Simulation summary

| crystal | symmetry | functional | net magnetic moment μ [μB/atom] |
|---|---|---|---|
| RaBa₂Mn₂O₈ | R3̄m | GGA-PBEsol | 0.00 |
| LaPd₂Al₃ | C2/m | r²SCAN | 0.00 |
| CaGa₂As₂ | R3̄m | r²SCAN | 0.00 |
| Be₄OF₆ | C2 | r²SCAN | 0.00 |